Calculated properties

Task: estimate the r2SCAN+rVV10 result for a lone C adatom on an octahedrally coordinated (1T) ZrS2 monolayer.
Answer: d_min(adatom–S) at the saddle point of the lowest-energy hopping path 1.75 Å, adatom height at the transition state of the easiest hop, relative to the clean surface's outermost atom 0.80 Å, Bader charge at the saddle point for the most favorable hop -0.39 e and magnitude of the adatom's Hirshfeld spin moment at the transition state of the lowest-barrier hop 0.00 Bohr magnetons